Computed values

At the PET-OMAD-S (machine-learned potential) level, TiV5Al2C4 (#156) shows a bulk modulus of 184 GPa.